Calculated properties

crystal	system	functional	remark	+1/0 CTL with respect to the VBM of Si [eV]	0/-1 CTL with respect to the VBM of Si [eV]
a regular Si-Si bond with added F near the interface of SiO2 on Si(001)	0.2 Å into the amorphous SiO2 from interface 2	hybrid DFT (HSE06)	one site in one model; a metastable level; the passivant doesn't stay bonded at the defect; this method missed its lab check	0.79	0.47